First-principles data

According to r²SCAN, the Ge(Ru) defect in Ru in P63/mmc has a ΔV_rel, 216-site supercell of 1.0 Å^3, a d_min(defect–Ru) of 2.67 Å and a Bader charge of the Ge defect atom of 0.18 e.
At the RPBE level, the P(Ti) defect in C54-TiSi2 (remark: not checked against measurements) shows an Ω_rel of 4.7 Å^3, a slope of the defect formation energy versus biaxial strain in the (001) plane (tensile positive) of -56 meV/% and a strain coefficient of the formation energy for uniaxial stress along [100], tension positive of 29 meV/%.
At the r²SCAN level, Sc on Si's site in beta-Si3N4 in P63/m (in its lowest form at each charge) (remark: not checked against measurements) shows a V_rel (q = 0) of 12.2 Å^3.
At the r²SCAN level, Sb on Si's site in NiSi in Pnma shows a ΔV_rel, 192-site supercell of 10.6 Å^3, a d_min(defect–Ni) of 2.41 Å, a Sb defect-atom offset from the site center, Δr of 0.07 Å and a Bader charge of the Sb defect atom of 0.37 e.